Computed values

Formula & Symmetry & Case & Functional & Remark & Defect formation energy [eV] \\
\hline
CaC6 & P63/mmc & neutral Ca vacancy, 42-atom cell, Ca-rich & PET-OMAD-S (machine-learned potential) & - & 0.71 \\
Co2N & Pbcn & neutral Co-on-N antisite, 24-atom cell, N-rich & PET-OMat-S (machine-learned potential) & - & 3.47 \\
S2SeZn3 & I-4m2 & neutral S-on-Se antisite defect (SSe), 30-atom supercell, referenced to the pure elements & r²SCAN+D3(BJ)-ATM & - & -0.42 \\
Al2Cu4MnZn & P4/mmm & neutral Zn-on-Cu antisite defect (ZnCu), 32-atom supercell, referenced to the pure elements & r²SCAN & doubtful: it includes the strain energy of another functional's geometry & 0.37 \\
Cd2Sn3ZnO6 & Cm & neutral Cd vacancy (4-fold site), 24-atom cell, from the pure elements & mBEEF & doubtful: it includes the strain energy of another functional's geometry & 1.92 \\
SSeTe2Zn4 & Pmm2 & neutral Se-on-S antisite defect (SeS), 32-atom supercell, referenced to the pure elements & MACE-MPA-0+D3(BJ) (machine-learned potential) & - & 0.23 \\
rubidium tetracyanoborate & I41/a & neutral Rb vacancy (VRb), 40-atom supercell, referenced to the pure elements & HSE06 & doubtful: it includes the strain energy of another functional's geometry & 8.10 \\
PbSn2S3 & P-1 & neutral S vacancy (site 1 of 3), 36-atom cell, from the pure elements & LDA & doubtful: it includes the strain energy of another functional's geometry & 2.17 \\